Calculations on the (010) surface of HfPdSi in P21/m (7.8 Å film) with DFT-r2SCAN yield a mean nearest-neighbor separation of 2.535 Å, a film thickness (nucleus to nucleus) of 6.121 Å and a shortest nearest-neighbor distance of 2.419 Å.